Simulation summary

A defect pair of substitutional C on the O site and substitutional B on the Si site in quartz (SiO2) (space group #154) (charge 0, spin 1/2, about C1 symmetry, nucleus: O with 1 B at 1.35 Å and 1 Si at 1.61 Å, 2.46 Å from the atom with the most spin) was studied in PBEsol on HSE06 geometries, where its isotropic part of the ¹⁷O hyperfine tensor equals -22.3 MHz, its ¹⁷O anisotropic hfi parameter (A∥ − a)/2 equals -2.38 MHz, its e²qQ/h for ¹⁷O equals -4.95 MHz and its ∫(ρ↑ − ρ↓) dV over the atom's Voronoi cell equals 0.018 electrons.
Interstitial Si in C (space group Fd-3m) (neutral, 2 unpaired electrons) was studied in HSE06 (remark: from a small supercell, whose images affect the defect strongly), where its distance between Si and its 5th closest C neighbour equals 1.87 Å and its bond-stretching force constant k between Si and its 5th closest C atom equals 8.3 eV/Å².
Within r2SCAN on HSE06 geometries, a defect pair of the F interstitial and a Ge vacancy in zinc-blende SiGe (an ordered alloy, charge -1, spin 1, about Cs symmetry, nucleus: Si with 4 Ge at 2.39 to 2.40 Å, 2.39 Å from the atom with the most spin, mean of 2 alike) (remark: the isotropic part lacks core polarization) is found to have a ²⁹Si isotropic hyperfine coupling constant of -6.21 MHz and an anisotropic ²⁹Si hyperfine constant b (A∥ = a + 2b) of -1.40 MHz.
C_O in free-standing monolayer BiOCl was studied in HSE06 (remark: not checked against measurements), where its formation energy when neutral (from graphite and O2 gas) equals 7.26 eV.
wurtzite Al0.667Sc0.333N, 180° domain wall, (21-30) wall plane (IDB* structure, kink-kink separation 2.5 cells, kink-mediated wall motion using the existing kinks, one random occupation of 216 sites) was studied in LDA on r2SCAN+rVV10 geometries (remark: not checked against measurements), where its domain-wall energy equals 203 mJ/m².
The reaction [C4H9S]* + Zr(NMe2)4 → NMe2* + [C4H9S]Zr(NMe2)3* (Zr(NMe2)4 = tetrakis(dimethylamido)zirconium) at a full inhibitor layer of butanethiol (bound by BuSH → C4H9S* + ½ H2; 6.1 per nm²) on bare Cu(111) surface (1.48 nm² of surface per supercell) was studied in rev-vdW-DF2//r2SCAN+rVV10 (remark: not checked against measurements; a product has no bond to the surface, and might desorb; a surface atom is drawn up, over an unknown barrier), where its energy of the adsorbed products relative to the separated reactants equals 2.08 eV and its energy of the separated products relative to the separated reactants equals 3.98 eV.
a single gas-phase pair of neutral K and Kr atoms (minimum-energy electronic state among those found) was studied in scalar-relativistic r2SCAN, where its highest occupied molecular orbital energy at a separation of 0.6 Å equals -4.49 eV, its highest occupied molecular orbital energy at a separation of 0.7 Å equals -4.35 eV, its highest occupied molecular orbital energy at a separation of 0.8 Å equals -2.89 eV, its highest occupied molecular orbital energy at a separation of 0.9 Å equals -1.90 eV, its highest occupied molecular orbital energy at a separation of 1 Å equals -3.03 eV and its highest occupied molecular orbital energy at a separation of 1.1 Å equals -2.33 eV.
A surface Ga atom (bonded to 3 O, and to O of the adsorbate; 0.2 Å below the adsorbate-free surface's top heavy atom) beside reacted acetylacetone (enol) (split into C5H7O2 (on Ga) and H (on O)) on bare β-Ga2O3(010) (coverage 0.73 per nm²) was studied in HSE06 ΔSCF on r2SCAN+rVV10 geometries (remark: its lab check passed, but had no case like this; the surface is metastable, as it has a lower form; other products may be lower), where its Ga 2p3/2 BE shift from the substrate signal equals -0.15 eV.